First-principles data

| crystal | system | theory | remark | isotropic hf interaction constant a of ⁶⁹Ga [MHz] | axial hyperfine coupling constant b of ⁶⁹Ga (with A∥ = a + 2b) [MHz] |
|---|---|---|---|---|---|
| monoclinic Ga2O3 | F atom occupying an O lattice site neighboring a Li atom occupying a Ga lattice site, charge 0, spin 1/2, on the Ga site with 4 O at a mean 1.84 Å and the O site with 3 Ga at a mean 1.91 Å, about C1 symmetry, nucleus: Ga with 6 O at 1.92 to 2.08 Å, 2.02 Å from the atom with the most spin | r2SCAN on HSE06 geometries | the isotropic part lacks core polarization; in a test radical the isotropic part was over 25% off the all-electron value | -56.8 | -0.57 |